With ωB97X-D3(BJ), we obtain for the reactant complex of the gas-phase oxidative addition NbCp(CO)3 + NH3 → NbH(NH2)Cp(CO)3 (S = 0) an entropy relative to the separated reactants at 298 K and 1 bar of -146.8 J/(mol K) and a Hirshfeld fragment charge (first reactant) of -0.23 e.

Calculations on the product complex of the gas-phase ligand exchange MoCl4 + AlH3 → MoHCl3 + AlH2Cl (triplet) with ωB97X-D3(BJ) yield an entropy relative to the separated reactants at 298 K and 1 bar of -131.9 J/(mol K), a molybdenum–aluminum interatomic distance for the additional bond joining the reactants of 2.87 angstrom, a bond order (Mayer) of the additional Mo···Al bonding interaction between the reactants of 0.28, a molybdenum–hydrogen interatomic distance for the additional bond joining the reactants of 1.82 angstrom, a bond order (Mayer) of the additional Mo···H bonding interaction between the reactants of 0.46 and a chlorine–aluminum interatomic distance for the additional bond joining the reactants of 2.26 angstrom.

With ωB97X-D3(BJ), we obtain for the exit-channel complex of the gas-phase TiCl₄ + AlI₃ → TiCl₃I + AlClI₂ ligand exchange (S = 0) an entropy relative to the separated reactants at 298 K and 1 bar of -160.4 J/(mol K), a chlorine–aluminum interatomic distance for the additional bond joining the reactants of 2.23 angstrom, a bond order (Mayer) of the additional Cl···Al bonding interaction between the reactants of 0.72 and a Hirshfeld fragment charge (first reactant) of -0.01 e.

Calculations on the exit-channel complex of the gas-phase TaCl₅ + Al(C₂H₅)₃ → Ta(C₂H₅)Cl₄ + Al(C₂H₅)₂Cl ligand exchange (S = 0) with ωB97X-D3(BJ) yield an entropy relative to the separated reactants at 298 K and 1 bar of -188.8 J/(mol K), a chlorine–aluminum interatomic distance for the additional bond joining the reactants of 2.30 angstrom, a bond order (Mayer) of the additional Cl···Al bonding interaction between the reactants of 0.60 and a Hirshfeld fragment charge (first reactant) of 0.07 e.

Calculations on the reactant-complex minimum on the gas-phase potential energy surface for MoO₂Br₂ + HOSiH₂OSiH₂OH → MoO₂(OSiH₂OSiH₂OH)Br + HBr (singlet; second reactant: a molecular model of a pair of neighbouring silanols; surface modeled: silica) with ωB97X-D3(BJ) yield an entropy relative to the separated reactants at 298 K and 1 bar of -213.5 J/(mol K), a molybdenum–oxygen interatomic distance for the additional bond joining the reactants of 2.40 angstrom, a bond order (Mayer) of the additional Mo···O bonding interaction between the reactants of 0.22 and a Hirshfeld fragment charge (first reactant) of -0.14 e.

Calculations on the product complex of the gas-phase abstraction Rh(acac)3 + OH → Rh(CH3C(O)CHC(CH2)O)(acac)2 + H2O (doublet; acac: acetylacetonate) with ωB97X-D3(BJ) yield an entropy relative to the separated reactants at 298 K and 1 bar of -119.6 J/(mol K), a Hirshfeld fragment charge (first reactant) of 0.22 e and a net spin population on the first reactant fragment of 1.00.

With ωB97X-D3(BJ), we obtain for an intermediate of the gas-phase reaction SiCl(CH3)3 + Si(CH3)(OSiH3)3 → Si(CH3)4 + SiCl(OSiH3)3 (singlet, whose only reacting bonds are the old Si-C and the new Si-C; second reactant: a molecular model of a methyl; surface modeled: a low-k organosilicate) an entropy relative to the separated reactants at 298 K and 1 bar of -181.7 J/(mol K), a chlorine–hydrogen interatomic distance for the additional bond joining the reactants of 1.78 angstrom, a bond order (Mayer) of the additional Cl···H bonding interaction between the reactants of 0.37 and a Hirshfeld fragment charge (first reactant) of -0.06 e.

With ωB97X-D3(BJ), we obtain for a reaction intermediate of RhCl(CO) + Si₂H₆ → Rh(SiH₃)₂Cl(CO) (oxidative addition, gas phase) (triplet state, old and new bonds both present) an entropy relative to the separated reactants at 298 K and 1 bar of -149.9 J/(mol K), a rhodium–hydrogen interatomic distance for the additional bond joining the reactants of 1.86 angstrom, a bond order (Mayer) of the additional Rh···H bonding interaction between the reactants of 0.29, a Hirshfeld fragment charge (first reactant) of -0.06 e and a net spin population on the first reactant fragment of 1.77.